DFT results

We ran r2SCAN+U on monoclinic Mn3SiO8 (#12) and found that its cell volume per atom is 8.9 Å3/atom.